First-principles data

a mean-field microkinetic model on RPBE//rev-vdW-DF2 (worse than guessing on published processes) predicts that thermal ALD of Ru on Ru(0001) from Ru(tmm)(CO)3, then NH3, then H2 (doses: 10 Pa for 2 s then 100 Pa for 10 s then 100 Pa for 10 s, with 5 s purges, tmm: trimethylenemethane) (remark: this model missed its lab check; the model has no sink for the precursor's carbon, so any that stays limits growth; no growth of Ru, with solid C favoured; that may be false, as this functional puts deposition too far uphill) has a net number of Ru atoms deposited per unit area per cycle at 100 °C of 0.032 atoms/nm².